1. PoGa₂S₄ [I4/m, no. 87]: DFT (PBEsol) lowest zone-center optical phonon frequency (negative if imaginary) 92.33 cm-1, mean electronic dielectric constant ε∞ 7.904, orientationally averaged refractive index in the long-wavelength limit 2.811, birefringence Δn (ne − no) -0.366
2. ZnAuY₂Si₂ [P-6m2, no. 187]: WC near-Fermi-level density of states (DOS, window half-width ≈ 0.2 eV) 0.624 states/eV per atom
3. Ni₅GeAl [P4/mmm, no. 123]: r2SCAN+rVV10 E_form -0.15 eV per atom
4. VPb₂O₄ [I4/mmm, no. 139]: optB86b-vdW volume per atom 13.5 Å^3/atom
5. PdPt5Ge3 [Amm2]: AM05 (remark: doubtful: it includes the strain energy of another functional's geometry) mixing enthalpy with respect to P-62m Pt₂Ge and P-62m Pd₂Ge -13.99 meV per atom
6. YMoC2 [P63/mmc]: HSE06 hybrid DFT volume per atom 12.3 Å^3/atom
7. CuNb₂Ge [P4/mmm, no. 123]: N12 (remark: without LO-TO splitting) highest-frequency Γ mode without LO–TO splitting 277 cm-1
8. NiTi [P21/m], +1% uniaxial strain along [100]: HSE06 hybrid DFT (remark: without LO-TO splitting) highest-frequency Γ mode without LO–TO splitting 259 cm-1
9. Cu₄Ti₃Zr [P4mm, no. 99], at the lattice parameters of ZrTi₃Au₄: TM near-Fermi-level density of states (DOS, window half-width ≈ 0.2 eV) 0.710 states/eV per atom
10. LiKB₂O₄ [I-4, no. 82]: r2SCAN meta-GGA crystal density 3.022 g/cc, mean nearest-neighbour distance 1.717 Å, a-axis length 4.688 Å, unit cell dimension c 6.585 Å, average distance d_avg from K to the 26 nearest atoms 2.919 Å, average distance d_avg from Li to the 26 nearest atoms 2.918 Å
11. WMoSrBaO₈ [I-4m2, no. 119]: LDA+U mean electronic dielectric constant ε∞ 3.253, orientationally averaged refractive index in the long-wavelength limit 1.804, birefringence Δn (ne − no) 0.110
12. 1T-PtSe₂: MS1 near-Fermi-level density of states (DOS, window half-width ≈ 0.2 eV) 0.123 states/eV per atom
13. Al₃GaN₃P [Amm2, no. 38]: HSE06 hybrid DFT computed band gap 0.41 eV
14. MgSr₂Ba [P4/mmm, no. 123]: DFT (PBEsol) E_form -0.01 eV per atom
15. IrTi₃Ta₂ [R-3m, no. 166]: AM05 near-Fermi-level density of states (DOS, window half-width ≈ 0.4 eV) 0.837 states/eV per atom
16. Zn₄CdS₂Te₃ [Cm, no. 8]: DFT (PBEsol) bulk modulus 56 GPa
17. MgRuSi2O6 [C2/m]: r2SCAN meta-GGA (remark: without LO-TO splitting) highest-frequency Γ mode without LO–TO splitting 1081 cm-1
18. In7Zn2 [P-31m]: HSE12s volume per atom 24.4 Å^3/atom
19. Li₄Si₂SeS₅ [P1, no. 1]: HSE06 hybrid DFT Γ-point frequency of the computational cell's topmost phonon branch 597.3 cm-1, mixing enthalpy with respect to Cc Li₂SiSe₃ and Cc Li₂SiS₃ -3.887 meV per atom
20. AuGeP [R3m, no. 160]: RPA@r2SCAN E_form -0.07 eV per atom
21. InLiCs₂Cl₆ [Fm-3m, no. 225], external pressure of 1 GPa: SCAN+rVV10 computed band gap 3.56 eV
22. NaK₃Rb₂Cs₂S₄ [Fmm2, no. 42]: DFT (PBEsol) CBM effective mass 0.30 m_0
23. YHf2Rh3 [P4/mmm]: DFT (PBEsol) volume per atom 17.9 Å^3/atom
24. ZrTeSe₄ [C2/m, no. 12]: rVV10 (remark: without LO-TO splitting) highest-frequency Γ mode without LO–TO splitting 220 cm-1